First-principles data

An O atom (in C2H5OSb; bonded to C and Sb) of the adsorbed product of the step O-Sb(OEt)2* + H → O-Sb(OEt)* + EtOH (earlier: Sb(OEt)3 binds at O-H and loses OEt as EtOH) on hydroxylated α-cristobalite SiO$_2$(101) (single silanols, 4.9 OH/nm²) (coverage 0.61 per nm²) was studied in r²SCAN ΔSCF on r²SCAN+rVV10 geometries (remark: not checked against measurements; the product may have lower forms), where its initial-state part of the O 1s shift (relative to O bonded to C and Sb in gaseous Sb(OEt)3) equals 0.41 eV.
Pt$_{\mathrm{Mg}}$ in tetragonal MgZnSe$_2$ in P$\bar{4}$m2 (an ordered alloy) was studied in HSE06 (remark: spin-orbit coupling matters here, and is left out; less sure for a partly filled d or f shell; the host's gap may be too narrow), where its transition level ε(0/1+) measured from the VBM equals 0.84 eV, its transition level ε(0/1+) measured down from the CBM equals 2.10 eV, its transition level ε(1−/0) measured from the VBM equals 1.91 eV and its transition level ε(1−/0) measured down from the CBM equals 1.03 eV.
The band of the O-H stretch of weakly hydrogen-bonded OH bonded to two Ir (one mode per cell) at the reacting site after the step H2O → OH* + H* (H2O dissociates at a bond to H) on bare Ir(111) (1.0 nm² cell) was studied in r²SCAN+rVV10 (remark: such values missed their lab check in r2SCAN+rVV10; the product may have lower forms; rough for a hydrogen-bonded group), where its anharmonic frequency (Morse estimate) equals 3406 cm⁻¹.
Within r²SCAN-D4/SMD//B3LYP-D4, the aqueous-phase hydrolysis of the Si-O linkage by H$_3$O⁺ in the Si(OSiH$_3$)F$_2$-OSiH$_3$ cluster representing SiO$_2$ (6 further explicit waters, etchant at 1 mol/L, associative path) (remark: this method missed its lab check; probably too high, as the hydronium must stay beside the bond) is found to have an activation free energy at 25 °C (largest rise from the reactants or any earlier minimum) of 56.1 kJ mol⁻¹ and a base-10 logarithm of the per-bond Eyring rate in s⁻¹ at 25 °C and an etchant concentration of 1 mol L⁻¹ of 3.0.
An O atom (neighbours Zn at 1.98 Å (which has 5 O), In at 2.13 Å (6 O), In at 2.20 Å (4 O), In at 2.23 Å (6 O); 3.9 Å from the defect) at an O vacancy holding one H (charge -1; as H on metal; the missing O was bonded to 4 In; nearest metals In at 1.8 Å, In at 1.9 Å, In at 2.1 Å, In at 2.8 Å and Ga at 3.7 Å) in amorphous phase of In-Ga-Zn-O with 5:1:3 cation stoichiometry was studied in r²SCAN ΔSCF (remark: not checked against measurements; a learned potential made the glass; it may ionize in a larger cell; metals trap two of the electrons, and in HSE06 such forms are almost never as stable as charge +1; without the cell's charged background, about 0.2 eV higher per unit of positive charge), where its O 1s core-level shift (CLS) from the mean O binding energy in the pristine film equals -0.38 eV.
W diffusion along the coincidence interface of Mo(110) with Ta-terminated WC-type TaN(0001) (matched at 15:14 surface cells, rotated by 0.4°, TaN strained by 1.4% and -0.7%) was studied in RPBE (remark: the same calculation in r2SCAN missed its lab check; an idealized interface), where its energy penalty for substitutional occupancy by W relative to its most stable state there equals 0.00 eV and its ΔE(W_Mo–V_Mo) vs. the lowest-energy W configuration there equals 2.64 eV.
the aqueous oxidation of the Si-Si bond of SiH(OSiH3)(SiH3)-SiH3 (a cluster model of silicon's native oxide) by H2SO5 (3 further explicit waters, etchant at 1 mol/L, its parts already together, multistep oxidation) was studied in ωB97M-V/SMD//B3LYP-D4 (remark: this method missed its lab check), where its activation free energy at 25 °C (largest rise from the reactants or any earlier minimum) equals 108.9 kJ mol⁻¹ and its log₁₀(k$_{TST}$/s⁻¹) per bond (25 °C, [preassociated etchant] = 1 M) equals -6.3.
Mn$_{\mathrm{Zr}}$ in baddeleyite (ZrO$_2$) (charge +2, spin 1/2, about C1 symmetry, nucleus: O with 1 Mn at 1.87 Å and 2 Zr at 2.10 Å, 1.87 Å from the atom with the most spin) was studied in PBEsol on HSE06 geometries (remark: the ground state is unsure; may be spin-contaminated), where its ¹⁷O Fermi contact term equals -0.06 MHz, its ¹⁷O anisotropic hfi parameter (A∥ − a)/2 equals 10.9 MHz, its electric quadrupole interaction constant eQV_zz/h of O-17 equals -3.84 MHz and its N↑ − N↓ in the atom's Voronoi cell equals 0.032 electrons.
Within HSE06 on r²SCAN geometries, an In atom (bonded to 6 O at 2.13 to 2.25 Å) in amorphous phase of In-Ga-Zn-O with 2:1:3 cation stoichiometry (defect-free, quenched sample 3) (remark: such values missed their lab check, which had only other elements; a learned potential made the glass) is found to have a ¹¹⁵In C_Q of 161 MHz.
Within HSE06 on r²SCAN geometries, an O atom (bonded to 1 Ga and 3 Zn; 2.69 Å from the defect) at interstitial H (charge -1; as H on metal; nearest metals Zn at 1.7 Å, Zn at 1.7 Å, Ga at 3.1 Å, Ga at 3.2 Å and Ga at 3.4 Å) in a-GaZnO (Ga:Zn = 1:1) (remark: such values missed their lab check; a learned potential made the glass; usually not the lowest form at this charge) is found to have a NQCC C_Q for ¹⁷O of 3.20 MHz.
Within r²SCAN-D4//ωB97X-D3(BJ), the gas-phase protolysis TiBr4 + PH3 → Ti(PH2)Br3 + HBr (remark: the same calculation in ωB97M-V missed its lab check on transition metals' reaction enthalpies) is found to have an enthalpy change from reactants to products at 298 K of 122.4 kJ mol⁻¹.
Within PBEsol ΔSCF on r²SCAN+rVV10 geometries, an O atom (in Cl3OW; bonded to W, and to Co of the surface) of reacted WOCl4 (split into Cl3OW (on Co) and Cl (on Co)) on bare (0001)-oriented cobalt surface (coverage 1.19 per nm²) (remark: not checked against measurements; other products may be lower) is found to have an O 1s binding energy shift relative to O bonded to W in gas-phase WOCl$_4$ (work function of the adsorbate-free surface added) of -3.28 eV.
Within HSE06 on r²SCAN geometries, an O atom (bonded to 4 Zn; 3.72 Å from the defect) at an O vacancy with one H 3.9 Å away (charge -1; as H on metal; the missing O was bonded to 1 Ga and 3 Zn; the metals nearest to the vacant site are Zn at 1.5 Å, Zn at 1.6 Å, Zn at 1.8 Å, Zn at 2.0 Å and Zn at 3.3 Å) in a-GaZnO (Ga:Zn = 1:2) (remark: such values missed their lab check; a learned potential made the glass; metals trap two of the electrons, and in HSE06 such forms are almost never as stable as charge +1) is found to have a NQCC C_Q for ¹⁷O of -2.48 MHz.
A nearest-neighbor Li$_{\mathrm{Zn}}$–W$_{\mathrm{In}}$ pair in monoclinic InGaZnO$_4$ in P2/m (Ga and Zn ordered in rows, charge +1, spin 1/2, on the In site with 6 O at a mean 2.19 Å, about C1 symmetry, nucleus: O with 1 W at 2.04 Å, 1 Zn at 2.05 Å and 2 In at 2.19 to 2.24 Å, 2.04 Å from the atom with the most spin) was studied in PBEsol on HSE06 geometries (remark: sensitive to the k-mesh), where its ¹⁷O Fermi contact term equals -11.9 MHz, its ¹⁷O anisotropic hfi parameter (A∥ − a)/2 equals -3.86 MHz, its electric quadrupole interaction constant eQV_zz/h of O-17 equals -0.79 MHz and its N↑ − N↓ in the atom's Voronoi cell equals 0.041 electrons.
Within harmonic transition-state theory on optB88-vdW//rev-vdW-DF2, the reaction Ni(CH2CHCH2)(Cp)* → Ni(CH2CHCH)(Cp)* + H* on Ni-terminated δ-Ni2Si(100) (axes b < a < c) precovered with 3.8 Cl per nm² (1.05 nm² cell) (remark: the same calculation in rev-vdW-DF2 missed its lab check on clean surfaces' barriers; the layer rearranges into a higher form than its reference, and a lower one may exist; the barrier may be too high, as the path starts above the reactants' lowest state; may be too fast, as any rise to the separated fragments isn't counted) is found to have a log10(k$_1$/s⁻¹), forward step, T = 200 °C of 10.1, a log10(k$_1$/s⁻¹), forward step, T = 300 °C of 10.8 and a log10(k$_1$/s⁻¹), forward step, T = 400 °C of 11.3.
Within harmonic transition-state theory on r²SCAN+rVV10//rev-vdW-DF2, the reaction Ni(PF$_3$)$_4$* → Ni(PF$_3$)$_3$* + PF$_3$* on Al/Ni-terminated NiAl(110) precovered with 4.9 C$_2$H$_5$ per nm² (1.64 nm² cell) (remark: the same calculation in rev-vdW-DF2 missed its lab check on clean surfaces' barriers; no saddle was found on the path; may be too fast, as any rise to the separated fragments isn't counted) is found to have a log10(k$_1$/s⁻¹), forward step, T = 200 °C of -2.5, a log10(k$_1$/s⁻¹), forward step, T = 300 °C of 0.7, a log10(k$_1$/s⁻¹), forward step, T = 400 °C of 3.0 and a log10 of the reactive uptake coefficient at 300 °C, excluding site blocking by the layer of -11.9.